{"formula": "V_P near the interface of Al2O3 with the In-terminated (001) face of InP", "case": "1.9 Å into the InP from interface 2, the lower cation-terminated (001) face of InP against Al2O3, at a site bonded to 4 In", "xc": "HSE06", "remark": "one site in one model; this method missed its lab check", "isotropic 115In hyperfine splitting constant of the atom bearing the most spin density, in the 0 charge state [MHz]": 5155.4}
{"formula": "an As vacancy near the interface of HfO2 on In-terminated InAs(001)", "case": "5.0 Å into the InAs from interface 1, the upper cation-terminated (001) face of InAs against HfO2, at a site bonded to 4 In", "xc": "HSE06", "remark": "one site in one model; this method missed its lab check", "isotropic 115In hyperfine splitting constant of the atom bearing the most spin density, in the 0 charge state [MHz]": 3350.9}